First-principles data

| Formula | Functional | Maximum H–F bond elongation [pm] |
|---|---|---|
| simulated (HF)(HBr)3(H2O) | B3LYP-D3(BJ) | 5.25 |